Simulation summary

Calculations on In2Sb2SeTe5 (Cm) with PET-OMat-S (machine-learned potential) yield a G_H of 4.59 GPa, a Young's modulus (Voigt–Reuss–Hill average) of 12.24 GPa, a Poisson's ratio (Voigt–Reuss–Hill average) of 0.333, a polycrystalline longitudinal sound velocity of 1.782 km s⁻¹, a transverse elastic wave velocity in the polycrystal of 0.892 km s⁻¹ and a θ_D from the mean sound velocity of 91.74 K.

Calculations on CdZn4S5 (R3m) with Stillinger-Weber (force field) yield a G_H of 29.27 GPa, a Young's modulus (Voigt–Reuss–Hill average) of 78.22 GPa, a c11 of 121.5 GPa, a c12 of 56.41 GPa, a c13 of 58.28 GPa and a c33 of 126.6 GPa.